amorphous Ga2O3, Ga atom (bonded to 4 O; 3.61 Å from the defect) at an O vacancy holding one H (charge +1; as H on metal; the missing O was bonded to 3 Ga; nearest metals Ga at 1.8 Å, Ga at 1.9 Å, Ga at 2.4 Å, Ga at 3.3 Å and Ga at 3.6 Å) | HSE06 on r²SCAN geometries (remark: such values missed their lab check; a learned potential made the glass) | ⁷¹Ga quadrupolar coupling constant C_Q: -22.5 MHz
InGaZnO4 (amorphous, low density, 4.75 g/cm³), Ga atom (bonded to 4 O; 3.36 Å from the defect) at interstitial H (charge -1; as H on metal; nearest metals Zn at 1.6 Å, In at 2.1 Å, Zn at 2.1 Å, Ga at 3.0 Å and In at 3.2 Å) | HSE06 on r²SCAN geometries (remark: such values missed their lab check; a learned potential made the glass; usually not the lowest form at this charge; the sign means little, as η is near 1) | ⁷¹Ga quadrupolar coupling constant C_Q: 24.7 MHz
amorphous InGaZnO_x (In/Ga/Zn molar ratio 1/4/1), Ga atom (bonded to 5 O; 3.04 Å from the defect) at an O vacancy holding two H (charge 0; as two H on metals; the missing O was bonded to 1 In and 2 Ga; nearest metals Ga at 2.1 Å, Ga at 2.4 Å, In at 2.5 Å, Ga at 2.9 Å and Ga at 3.3 Å) | LAK on r²SCAN geometries (remark: such values missed their lab check; a learned potential made the glass) | ⁷¹Ga quadrupolar coupling constant C_Q: -21.1 MHz
amorphous indium gallium oxide with an atomic In:Ga ratio of 1:5, Ga atom (bonded to 4 O at 1.81 to 1.89 Å), sample 1, generated by quenching, no defect introduced | HSE06 on r²SCAN geometries (remark: such values missed their lab check; a learned potential made the glass) | ⁷¹Ga quadrupolar coupling constant C_Q: 24.4 MHz